Relaxed structures from a DFT study of a vacancy of Si next to interstitial H in SiC (F-43m)

They can include metastable forms and reference structures, such as a clean host or a free molecule. Learned potentials proposed many of the starting structures, and made any amorphous part.

A periodic cell (C128HSi127, net moment 1 μB), relaxed in HSE06:
256
Lattice="-8.6979 8.6979 8.6979 8.6979 -8.6979 8.6979 8.6979 8.6979 -8.6979" pbc="T T T"
C 7.609 7.612 -7.609
Si 8.697 6.526 -6.52
Si 6.522 8.699 -6.522
C 7.61 5.438 -5.434
C 5.435 7.61 -5.436
Si 4.347 4.349 -4.347
Si 8.698 4.349 -4.349
Si 6.523 6.524 -4.348
Si 4.347 8.698 -4.349
C 3.26 3.262 -3.261
C 7.611 3.262 -3.262
C 11.958 3.262 -3.261
C 5.435 5.437 -3.261
C 9.785 5.436 -3.262
C 3.261 7.611 -3.261
C 7.612 7.609 -3.261
C 5.443 9.777 -3.26
Si 4.348 2.174 -2.175
Si 8.699 2.176 -2.174
Si 13.045 2.176 -2.174
Si 2.174 4.349 -2.174
Si 6.523 4.349 -2.174
Si 10.871 4.349 -2.174
Si 4.348 6.524 -2.174
Si 8.699 6.522 -2.174
Si 2.174 8.698 -2.174
Si 6.527 8.693 -2.172
Si 4.355 10.863 -2.155
H 2.673 13.554 -1.667
C 3.261 1.087 -1.087
C 7.612 1.089 -1.088
C 11.959 1.087 -1.087
C 1.087 3.262 -1.087
C 5.435 3.262 -1.088
C 9.785 3.262 -1.087
C 3.26 5.436 -1.088
C 7.611 5.436 -1.087
C 11.958 5.435 -1.087
C 1.087 7.611 -1.087
C 5.437 7.609 -1.086
C 3.264 9.778 -1.082
C 0.966 11.827 -0.964
Si -0.001 0.003 0.003
Si 4.35 0.003 0.002
Si 13.045 0 0
Si 2.174 2.174 0
Si 6.522 2.174 -0.002
Si 10.871 2.174 0
Si 0.001 4.349 -0.001
Si 4.346 4.349 -0.002
Si 8.697 4.349 0
Si 2.174 6.523 0.001
Si 6.523 6.522 0
Si -0.001 8.697 0.001
Si 4.352 8.693 0.004
Si 2.19 10.857 0.016
Si -0.007 13.062 0.011
C 3.263 -1.077 1.097
C 7.611 -1.087 1.088
C 1.087 1.089 1.089
C 5.436 1.089 1.088
C 9.783 1.085 1.084
C 14.133 1.088 1.087
C -1.086 3.262 1.086
C 3.26 3.262 1.087
C 7.608 3.261 1.084
C 11.958 3.262 1.088
C 1.087 5.436 1.088
C 5.432 5.435 1.084
C 9.785 5.436 1.088
C -1.088 7.609 1.088
C 3.262 7.608 1.09
C 7.61 7.611 1.086
C 1.087 9.772 1.102
C 5.437 9.784 1.089
C -1.096 11.96 1.098
C 3.266 11.959 1.091
C 1.088 14.139 1.091
Si 4.35 -2.172 2.177
Si 13.046 -2.174 2.175
Si 2.175 0.005 2.179
Si 6.522 -0.001 2.174
Si 10.869 -0.007 2.167
Si -0.001 2.176 2.176
Si 4.347 2.175 2.175
Si 8.693 2.171 2.168
Si 13.045 2.174 2.175
Si 2.174 4.349 2.175
Si 6.517 4.347 2.168
Si 10.871 4.349 2.174
Si -2.171 4.352 2.17
Si 0 6.523 2.176
Si 4.349 6.522 2.176
Si 8.697 6.524 2.173
Si -2.174 8.699 2.174
Si 2.176 8.69 2.183
Si 6.524 8.697 2.176
Si 0 10.871 2.177
Si 4.351 10.871 2.178
Si -2.179 13.049 2.18
Si 2.174 13.047 2.174
C 7.599 5.436 3.249
C 3.261 -3.261 3.262
C 7.612 -3.263 3.264
C 11.959 -3.261 3.262
C 1.087 -1.085 3.264
C 5.436 -1.087 3.264
C 9.784 -1.09 3.26
C -1.088 1.088 3.263
C 3.261 1.09 3.265
C 7.609 1.085 3.26
C 11.957 1.076 3.25
C -3.255 3.263 3.254
C 1.086 3.263 3.263
C 5.434 3.261 3.261
C 9.78 3.257 3.254
C -1.087 5.437 3.262
C 3.262 5.435 3.263
C -3.261 7.612 3.261
C 1.087 7.606 3.267
C 5.436 7.611 3.262
C -1.088 9.785 3.263
C 3.263 9.784 3.264
C -3.264 11.96 3.265
C 1.087 11.96 3.262
Si 4.348 -4.349 4.349
Si 2.174 -2.174 4.349
Si 6.522 -2.176 4.349
Si 10.871 -2.175 4.349
Si 4.347 0 4.349
Si 8.693 -0.006 4.345
Si 6.52 2.171 4.346
Si 10.851 2.161 4.335
Si 4.35 4.349 4.35
Si 8.687 4.332 4.334
Si -2.174 6.526 4.349
Si 6.524 6.523 4.349
Si -4.347 8.701 4.348
Si -2.175 10.873 4.35
Si 2.174 10.872 4.349
Si 8.699 -4.349 4.35
Si -0.001 0.001 4.35
Si -2.176 2.175 4.35
Si 2.174 2.176 4.351
Si -0.001 4.349 4.35
Si 2.175 6.521 4.352
Si 0 8.698 4.35
Si 4.349 8.698 4.351
C 12.068 3.14 5.315
C 9.663 5.559 5.304
C 7.611 -5.436 5.437
C 5.435 -3.263 5.436
C 9.785 -3.262 5.437
C 3.26 -1.087 5.436
C 7.608 -1.09 5.436
C 1.086 1.088 5.437
C 5.434 1.086 5.436
C 9.78 1.079 5.432
C -1.09 3.263 5.437
C 3.262 3.263 5.437
C 7.608 3.258 5.432
C -3.262 5.442 5.438
C 1.086 5.435 5.438
C 5.438 5.436 5.437
C -5.432 7.614 5.436
C -1.087 7.612 5.437
C 3.262 7.61 5.438
C 7.602 7.621 5.436
C -3.261 9.787 5.436
C 1.087 9.785 5.437
C 5.433 9.788 5.437
Si 8.698 -6.524 6.524
Si 6.523 -4.349 6.524
Si 4.346 -2.177 6.523
Si 8.698 -2.175 6.524
Si 2.174 0.001 6.524
Si 6.517 -0.007 6.522
Si -0.002 2.175 6.524
Si 4.35 2.175 6.523
Si 8.687 2.16 6.507
Si -2.178 4.349 6.524
Si 2.174 4.349 6.524
Si 6.526 4.349 6.523
Si -4.341 6.535 6.526
Si -0.001 6.523 6.524
Si 4.35 6.523 6.524
Si 8.691 6.534 6.539
Si -6.524 8.698 6.523
Si -2.172 8.702 6.524
Si 2.174 8.697 6.524
Si 6.518 8.704 6.526
C 7.61 -7.609 7.612
C 5.435 -5.436 7.611
C 7.611 -3.262 7.61
C 1.087 -1.087 7.611
C 5.432 -1.091 7.61
C -1.087 1.087 7.612
C 3.262 1.089 7.61
C 7.599 1.075 7.611
C -3.262 3.263 7.616
C 1.086 3.263 7.61
C 5.438 3.262 7.61
C -1.089 5.436 7.611
C 3.262 5.435 7.61
C 7.609 5.439 7.613
C -7.61 7.614 7.616
C -3.255 7.619 7.613
C 1.086 7.61 7.61
C 5.435 7.612 7.612
C -5.389 5.488 7.663
Si 6.523 -6.522 8.699
Si 4.348 -4.349 8.698
Si 2.174 -2.174 8.698
Si 6.523 -2.174 8.697
Si 0 0.001 8.698
Si 4.349 0.001 8.696
Si -2.174 2.174 8.701
Si 2.175 2.177 8.696
Si 6.524 2.174 8.698
Si -0.001 4.349 8.697
Si 4.35 4.349 8.698
Si -4.341 4.351 8.71
Si -6.522 6.537 8.711
Si -2.174 6.525 8.7
Si 2.174 6.521 8.696
Si 6.521 6.526 8.701
Si -0.001 8.697 8.696
C 5.437 -3.261 9.783
C 3.262 -1.085 9.782
C 1.087 1.092 9.781
C 5.436 1.088 9.785
C -1.087 3.262 9.786
C 3.262 3.263 9.784
C -3.255 5.438 9.794
C 1.086 5.435 9.784
C 5.435 5.437 9.786
C 3.261 7.607 9.782
Si 4.352 -2.17 10.867
Si 2.176 0.008 10.865
Si 0 2.175 10.872
Si 4.349 2.176 10.872
Si -2.172 4.35 10.876
Si 2.174 4.349 10.872
Si -0.001 6.521 10.872
C 1.087 -1.073 11.946
C 3.264 -3.257 11.953
C -1.088 1.089 11.96
C 3.262 1.09 11.958
C -3.261 3.262 11.961
C 1.087 3.262 11.96
Si 4.355 -4.33 13.038
Si 2.19 -2.159 13.032
Si 0 0.002 13.046
Si -2.175 2.175 13.048
Si 2.174 2.175 13.047
C 1.087 1.087 14.135

A periodic cell (C128HSi127, charge -1), relaxed in r2SCAN:
256
Lattice="-8.7133 8.7133 8.7133 8.7133 -8.7133 8.7133 8.7133 8.7133 -8.7133" pbc="T T T"
C 7.622 7.626 -7.623
Si 8.712 6.537 -6.534
Si 6.532 8.715 -6.533
C 7.622 5.447 -5.444
C 5.444 7.624 -5.446
Si 4.354 4.358 -4.355
Si 8.713 4.357 -4.359
Si 6.534 6.538 -4.356
Si 8.71 8.714 -4.356
Si 6.522 10.893 -4.356
C 3.266 3.267 -3.267
C 7.624 3.268 -3.268
C 11.979 3.268 -3.268
C 5.444 5.446 -3.267
C 9.803 5.445 -3.268
C 3.266 7.625 -3.268
C 7.627 7.621 -3.266
C 5.452 9.794 -3.261
Si 8.714 2.18 -2.178
Si 13.068 2.18 -2.178
Si 2.177 4.357 -2.179
Si 6.534 4.357 -2.179
Si 10.891 4.356 -2.178
Si 4.355 6.539 -2.18
Si 8.713 6.534 -2.179
Si 6.532 8.715 -2.182
Si 4.32 10.922 -2.202
H 2.717 13.579 -1.67
C 3.267 1.089 -1.089
C 7.627 1.092 -1.091
C 11.979 1.089 -1.089
C 1.089 3.267 -1.09
C 5.445 3.267 -1.09
C 9.803 3.268 -1.089
C 3.266 5.446 -1.091
C 7.624 5.445 -1.089
C 11.979 5.445 -1.089
C 1.088 7.624 -1.089
C 5.446 7.622 -1.089
C 3.27 9.798 -1.089
C 5.441 11.982 -1.089
Si -0.001 0.001 0.002
Si 4.359 0.001 0.002
Si 8.714 0.001 0
Si 13.068 0 0.002
Si 2.177 2.177 0
Si 6.536 2.179 0
Si 10.892 2.179 0.003
Si 0 4.356 -0.001
Si 4.354 4.357 -0.003
Si 8.713 4.357 0.002
Si 13.068 4.356 0.004
Si 2.177 6.537 -0.001
Si 6.533 6.536 -0.002
Si 0 8.714 -0.001
Si 4.355 8.716 -0.006
Si 2.19 10.887 -0.005
Si 6.527 10.895 -0.007
Si -0.001 13.081 0.002
C 3.269 -1.076 1.102
C 7.626 -1.088 1.09
C 1.088 1.091 1.091
C 5.447 1.092 1.091
C 9.801 1.087 1.086
C 14.158 1.089 1.088
C -1.087 3.269 1.086
C 3.266 3.267 1.089
C 7.623 3.266 1.087
C 11.98 3.268 1.09
C 1.089 5.446 1.089
C 5.442 5.445 1.085
C 9.802 5.446 1.089
C -1.09 7.623 1.089
C 3.268 7.623 1.089
C 7.623 7.625 1.087
C 1.091 9.791 1.1
C 5.445 9.802 1.088
C -1.1 11.983 1.1
C 3.271 11.982 1.089
C 1.088 14.166 1.093
Si 4.359 -2.176 2.18
Si 8.714 -2.178 2.179
Si 13.068 -2.176 2.178
Si 2.179 0.005 2.183
Si 6.537 0.001 2.179
Si 10.894 -0.001 2.177
Si -0.003 2.179 2.179
Si 4.356 2.179 2.179
Si 8.718 2.179 2.18
Si 13.067 2.178 2.189
Si -2.181 4.353 2.18
Si 2.177 4.357 2.179
Si 6.531 4.356 2.173
Si 10.891 4.356 2.186
Si -0.003 6.533 2.18
Si 4.356 6.535 2.177
Si 8.713 6.534 2.179
Si -2.18 8.711 2.179
Si 2.179 8.708 2.182
Si 6.534 8.714 2.176
Si 0 10.89 2.176
Si 4.356 10.892 2.175
Si -2.183 13.071 2.183
Si 2.178 13.07 2.173
C 3.267 -3.267 3.267
C 7.627 -3.269 3.27
C 11.979 -3.267 3.268
C 1.088 -1.087 3.269
C 5.447 -1.087 3.27
C 9.801 -1.092 3.265
C -1.09 1.09 3.268
C 3.266 1.094 3.272
C 7.624 1.088 3.266
C 11.972 1.076 3.254
C 1.087 3.268 3.269
C 5.445 3.267 3.267
C 9.801 3.262 3.262
C -1.09 5.446 3.267
C 3.268 5.445 3.268
C 7.613 5.443 3.255
C -3.268 7.624 3.267
C 1.089 7.62 3.271
C 5.445 7.624 3.267
C -1.09 9.802 3.268
C 3.268 9.802 3.268
C -3.271 11.981 3.271
C 1.089 11.981 3.266
Si 8.714 -4.356 4.358
Si 2.177 -2.178 4.355
Si 6.536 -2.178 4.357
Si 10.892 -2.175 4.357
Si 4.356 0.001 4.357
Si 8.718 0.002 4.357
Si 13.067 0.01 4.356
Si 2.177 2.181 4.359
Si 6.537 2.178 4.356
Si 10.911 2.203 4.381
Si 8.718 4.344 4.351
Si 13.033 4.333 4.387
Si -0.006 4.356 4.358
Si 4.358 4.357 4.357
Si -2.186 6.528 4.359
Si 2.177 6.533 4.358
Si 6.538 6.534 4.355
Si -4.357 8.711 4.357
Si -0.002 8.711 4.357
Si 4.357 8.713 4.356
Si 8.714 8.711 4.355
Si -2.179 10.891 4.356
Si 2.178 10.891 4.355
C 9.681 5.563 5.326
C 7.624 -5.446 5.446
C 5.445 -3.268 5.445
C 9.803 -3.268 5.446
C 3.266 -1.089 5.445
C 7.623 -1.091 5.444
C 1.088 1.09 5.447
C 5.445 1.088 5.445
C 9.801 1.084 5.44
C 12.022 3.209 5.387
C -1.093 3.268 5.446
C 3.268 3.268 5.446
C 7.623 3.264 5.442
C -3.272 5.447 5.447
C 1.088 5.444 5.446
C 5.448 5.445 5.446
C -5.443 7.625 5.447
C -1.091 7.623 5.445
C 3.268 7.623 5.446
C 7.614 7.635 5.447
C -3.268 9.803 5.445
C 1.089 9.802 5.445
C 5.442 9.806 5.446
Si 8.713 -6.537 6.535
Si 6.534 -4.357 6.535
Si 4.354 -2.181 6.535
Si 8.713 -2.176 6.535
Si 2.177 0.001 6.535
Si 6.531 -0.005 6.534
Si 10.891 0.008 6.534
Si -0.006 2.18 6.534
Si 4.358 2.179 6.535
Si 8.718 2.173 6.522
Si -2.191 4.356 6.535
Si 2.177 4.356 6.534
Si 6.542 4.355 6.534
Si -4.348 6.54 6.539
Si -0.004 6.534 6.535
Si 4.358 6.534 6.535
Si 8.712 6.537 6.546
Si -6.535 8.708 6.534
Si -2.176 8.716 6.536
Si 2.178 8.713 6.535
Si 6.53 8.718 6.536
Si -4.358 10.89 6.535
C 7.622 -7.622 7.625
C 5.444 -5.445 7.624
C 7.624 -3.268 7.623
C 1.089 -1.089 7.624
C 5.442 -1.093 7.623
C -1.09 1.089 7.624
C 3.268 1.09 7.623
C 7.613 1.077 7.621
C 1.088 3.268 7.623
C 5.448 3.268 7.623
C -1.091 5.446 7.624
C 3.267 5.444 7.622
C 7.62 5.45 7.628
C -7.625 7.628 7.63
C -3.258 7.635 7.627
C 1.088 7.623 7.622
C 5.444 7.625 7.625
C 9.681 3.148 7.741
C -5.392 5.512 7.69
Si 6.533 -6.534 8.716
Si 2.177 -2.179 8.715
Si 6.533 -2.18 8.714
Si -0.003 0.002 8.712
Si 4.356 -0.001 8.713
Si 2.177 2.18 8.711
Si 6.538 2.177 8.712
Si -4.348 4.361 8.718
Si -0.004 4.357 8.712
Si 4.358 4.357 8.712
Si -6.532 6.547 8.726
Si -2.178 6.537 8.715
Si 2.178 6.533 8.711
Si 6.533 6.537 8.715
C 5.446 -3.267 9.8
C 3.268 -1.089 9.801
C 1.089 1.093 9.798
C 5.445 1.089 9.802
C -1.091 3.267 9.802
C 3.268 3.268 9.801
C -3.258 5.449 9.813
C 1.088 5.444 9.801
C 5.444 5.447 9.804
C 3.265 7.619 9.797
Si 4.355 -2.184 10.894
Si 2.179 0.004 10.886
Si -0.002 2.179 10.889
Si 4.357 2.178 10.891
Si -2.176 4.358 10.894
Si 2.178 4.357 10.891
C 5.452 -5.439 11.973
C 3.27 -3.267 11.977
C 1.091 -1.078 11.969
C -1.09 1.09 11.98
C 3.268 1.09 11.98
C -3.268 3.267 11.981
C 1.089 3.267 11.98
Si 2.19 -2.183 13.065
Si -2.179 2.178 13.069
Si 2.178 2.176 13.07
Si -4.358 4.356 13.068
C 1.089 1.088 14.159

A periodic cell (C128HSi127, charge -1), relaxed in HSE06:
256
Lattice="-8.6979 8.6979 8.6979 8.6979 -8.6979 8.6979 8.6979 8.6979 -8.6979" pbc="T T T"
C 7.608 7.613 -7.608
Si 8.696 6.526 -6.521
Si 6.52 8.7 -6.52
C 7.608 5.438 -5.434
C 5.434 7.61 -5.435
Si 4.346 4.35 -4.347
Si 8.697 4.349 -4.35
Si 6.521 6.526 -4.347
Si 8.694 8.699 -4.347
Si 6.51 10.874 -4.347
C 3.26 3.261 -3.261
C 7.61 3.262 -3.262
C 11.958 3.262 -3.262
C 5.434 5.437 -3.261
C 9.785 5.435 -3.261
C 3.26 7.612 -3.261
C 7.613 7.607 -3.259
C 5.442 9.777 -3.254
Si 4.348 2.173 -2.174
Si 8.699 2.176 -2.174
Si 13.044 2.176 -2.173
Si 2.173 4.349 -2.174
Si 6.522 4.35 -2.174
Si 10.871 4.349 -2.173
Si 4.347 6.527 -2.175
Si 8.698 6.523 -2.174
Si 2.174 8.706 -2.175
Si 6.52 8.7 -2.178
Si 4.31 10.905 -2.202
H 2.717 13.547 -1.673
C 3.261 1.087 -1.086
C 7.613 1.09 -1.088
C 11.958 1.088 -1.087
C 1.087 3.261 -1.088
C 5.435 3.261 -1.088
C 9.785 3.262 -1.087
C 3.26 5.436 -1.088
C 7.61 5.435 -1.087
C 11.958 5.435 -1.087
C 1.086 7.61 -1.087
C 5.437 7.609 -1.087
C 3.265 9.781 -1.088
C 5.432 11.96 -1.087
Si -0.002 0.002 0.003
Si 4.351 0.001 0.003
Si 8.699 0.001 0
Si 13.045 0.001 0.003
Si 2.173 2.173 0
Si 6.524 2.175 0
Si 10.872 2.175 0.004
Si 0 4.349 0
Si 4.346 4.349 -0.002
Si 8.698 4.349 0.002
Si 13.045 4.348 0.004
Si 2.173 6.526 0
Si 6.522 6.524 -0.001
Si 10.871 6.523 0.002
Si 0 8.699 0
Si 4.347 8.701 -0.006
Si 2.189 10.865 -0.002
Si 6.515 10.875 -0.007
Si -0.006 13.06 0.007
C 3.263 -1.074 1.101
C 7.612 -1.086 1.089
C 1.086 1.089 1.09
C 5.437 1.09 1.089
C 9.784 1.085 1.085
C 14.132 1.088 1.087
C -1.085 3.263 1.084
C 3.26 3.262 1.087
C 7.61 3.26 1.086
C 11.958 3.262 1.089
C 1.087 5.436 1.088
C 5.432 5.435 1.083
C 9.784 5.436 1.087
C -1.088 7.609 1.088
C 3.263 7.609 1.088
C 7.61 7.611 1.086
C 1.089 9.774 1.099
C 5.436 9.784 1.087
C -1.099 11.961 1.099
C 3.265 11.961 1.088
C 1.086 14.141 1.092
Si 4.351 -2.172 2.176
Si 8.699 -2.175 2.176
Si 13.045 -2.172 2.176
Si 2.174 0.006 2.181
Si 6.525 0.001 2.176
Si 10.875 -0.001 2.174
Si -0.004 2.176 2.176
Si 4.348 2.175 2.176
Si 8.703 2.174 2.177
Si 13.044 2.175 2.186
Si -2.178 4.345 2.177
Si 2.173 4.349 2.176
Si 6.519 4.348 2.169
Si 10.872 4.348 2.183
Si -0.003 6.522 2.177
Si 4.348 6.523 2.173
Si 8.698 6.523 2.176
Si -2.176 8.696 2.175
Si 2.175 8.692 2.179
Si 6.522 8.698 2.173
Si 0 10.871 2.173
Si 4.349 10.872 2.172
Si -2.18 13.048 2.181
Si 2.174 13.046 2.17
C 11.95 1.075 3.249
C 7.599 5.433 3.25
C 3.261 -3.261 3.262
C 7.613 -3.263 3.265
C 11.958 -3.262 3.263
C 1.086 -1.085 3.265
C 5.437 -1.086 3.265
C 9.784 -1.09 3.26
C -1.089 1.088 3.263
C 3.26 1.092 3.267
C 7.61 1.086 3.261
C -3.256 3.269 3.254
C 1.086 3.263 3.263
C 5.434 3.261 3.261
C 9.784 3.255 3.257
C -1.088 5.437 3.262
C 3.262 5.435 3.263
C -3.262 7.61 3.261
C 1.087 7.606 3.266
C 5.435 7.611 3.262
C -1.088 9.785 3.263
C 3.262 9.784 3.263
C -3.266 11.96 3.266
C 1.087 11.96 3.261
Si 4.348 -4.349 4.348
Si 2.173 -2.175 4.348
Si 6.524 -2.175 4.35
Si 4.348 0.001 4.35
Si 8.703 0.002 4.349
Si 13.044 0.012 4.35
Si 6.524 2.173 4.348
Si 4.35 4.349 4.35
Si 8.699 4.333 4.34
Si 6.526 6.522 4.348
Si -4.349 8.695 4.35
Si -0.002 8.696 4.35
Si 4.349 8.698 4.349
Si 8.698 8.696 4.348
Si -2.176 10.872 4.35
Si 2.174 10.872 4.348
Si 8.699 -4.349 4.351
Si 10.872 -2.171 4.35
Si 2.172 2.177 4.352
Si 10.896 2.202 4.377
Si -0.006 4.348 4.351
Si 13.008 4.321 4.382
Si -2.183 6.516 4.352
Si 2.173 6.521 4.351
C 9.659 5.557 5.314
C 7.61 -5.437 5.437
C 5.435 -3.263 5.436
C 9.785 -3.262 5.437
C 3.26 -1.087 5.436
C 7.61 -1.089 5.435
C 1.085 1.088 5.438
C 5.434 1.086 5.436
C 9.784 1.082 5.43
C 11.992 3.212 5.387
C -1.091 3.262 5.437
C 3.262 3.262 5.437
C 7.609 3.258 5.433
C -3.266 5.436 5.437
C 1.086 5.435 5.437
C 5.438 5.436 5.437
C -5.433 7.611 5.438
C -1.089 7.61 5.436
C 3.262 7.61 5.437
C 7.599 7.622 5.438
C -3.262 9.786 5.437
C 1.087 9.785 5.436
C 5.432 9.789 5.437
Si 8.697 -6.525 6.524
Si 6.522 -4.349 6.525
Si 4.346 -2.177 6.524
Si 8.698 -2.173 6.524
Si 2.173 0.001 6.524
Si 6.519 -0.006 6.523
Si -0.006 2.176 6.523
Si 4.35 2.175 6.524
Si 8.7 2.165 6.508
Si -2.187 4.348 6.524
Si 2.173 4.348 6.523
Si 6.529 4.348 6.523
Si -4.34 6.528 6.528
Si -0.004 6.522 6.524
Si 4.35 6.523 6.524
Si 8.692 6.53 6.537
Si -6.524 8.693 6.523
Si -2.172 8.7 6.525
Si 2.174 8.698 6.524
Si 6.517 8.703 6.525
C 7.608 -7.609 7.613
C 5.434 -5.436 7.611
C 7.61 -3.262 7.61
C 1.087 -1.087 7.611
C 5.432 -1.092 7.61
C -1.088 1.087 7.611
C 3.262 1.088 7.61
C 7.599 1.075 7.608
C 1.086 3.262 7.61
C 5.438 3.262 7.611
C -1.089 5.436 7.611
C 3.261 5.434 7.609
C 7.605 5.441 7.616
C -7.612 7.615 7.618
C -3.252 7.622 7.614
C 1.086 7.609 7.609
C 5.433 7.612 7.612
C 9.66 3.14 7.731
C -5.385 5.501 7.676
Si 6.521 -6.522 8.701
Si 6.522 -2.176 8.699
Si -0.003 0.002 8.697
Si 4.348 -0.002 8.698
Si 2.173 2.176 8.696
Si 6.526 2.173 8.697
Si -0.004 4.349 8.697
Si 4.35 4.349 8.698
Si -4.34 4.353 8.703
Si -6.52 6.536 8.711
Si -2.174 6.525 8.7
Si 2.174 6.521 8.696
Si 6.52 6.526 8.701
C 5.437 -3.261 9.784
C 3.263 -1.087 9.784
C 1.087 1.091 9.781
C 5.435 1.087 9.786
C -1.089 3.261 9.785
C 3.262 3.262 9.785
C -3.253 5.439 9.796
C 1.086 5.434 9.784
C 5.433 5.437 9.787
C 3.259 7.605 9.78
Si 4.347 -2.181 10.876
Si 2.175 0.004 10.867
Si -0.002 2.175 10.87
Si 4.349 2.174 10.873
Si -2.172 4.35 10.875
Si 2.174 4.349 10.873
C 1.089 -1.076 11.949
C 3.265 -3.263 11.956
C -1.088 1.088 11.959
C 3.262 1.088 11.959
C -3.262 3.261 11.961
C 1.087 3.261 11.96
Si 2.189 -2.177 13.04
Si -2.176 2.174 13.047
Si 2.174 2.173 13.047
C 1.087 1.086 14.135
